Calculated properties

We ran r2SCAN on BaO₆SnZr₂ (I4̄2m) and found that its formation energy from the elements is -3.06 eV/atom.

When a sheet of TiSe2 is calculated with PET-OMAD-S (machine-learned potential), the formation energy from the elements is -1.12 eV/atom.

When NiRuSi (F4̄3m) is calculated with WC (remark: doubtful: it includes the strain energy of another functional's geometry), the formation energy from the elements is 0.04 eV/atom.

We ran WC on C₅HfTa₃W (Imm2) (remark: doubtful: it includes the strain energy of another functional's geometry) and found that its formation energy from the elements is -0.58 eV/atom.

We ran SevenNet-0 (machine-learned potential) on Pb₂SSeTe₂ (C2/m) and found that its formation energy from the elements is -0.09 eV/atom.

We ran PET-OMat-S (machine-learned potential) on CrHf₃N₆Ti₂ (Pm) and found that its formation energy from the elements is -1.55 eV/atom.

When CdSnS2 (P4mm) is calculated with SevenNet-0 (machine-learned potential) (remark: doubtful: it includes the strain energy of another functional's geometry), the formation energy from the elements is -0.33 eV/atom.

When Ge₂NiPd (P4mm) is calculated with PBE (remark: doubtful: it includes the strain energy of another functional's geometry), the formation energy from the elements is -0.26 eV/atom.

When ZrGeO4 (P4/mmm) is calculated with PBEsol (remark: doubtful: it includes the strain energy of another functional's geometry), the formation energy from the elements is -2.17 eV/atom.

We ran r2SCAN+rVV10 on C₆HfSi₅ (P3m1) and found that its formation energy from the elements is -0.25 eV/atom.

We ran LDA on Al₅As₂P₂Sb (R3m) and found that its formation energy from the elements is -0.45 eV/atom.

We ran rVV10 on TaMoS2Te2 (P3m1) and found that its formation energy from the elements is -0.58 eV/atom.

We ran PBEsol on CaS₂Sn (R3̄m) and found that its formation energy from the elements is -1.30 eV/atom.

We ran PET-OMat-S (machine-learned potential) on Al₅PSb₄ (R3m) and found that its formation energy from the elements is -0.19 eV/atom.

Experiment gives MgO3Ti (geikielite, rhombohedral, R-3) a formation enthalpy of -1573 kJ/mol (298 K). We ran PBEsol on cubic perovskite MgO₃Ti and found that its formation energy from the elements is -2.58 eV/atom.

We ran r2SCAN on C₂GeSi (C2/m) and found that its formation energy from the elements is 0.51 eV/atom.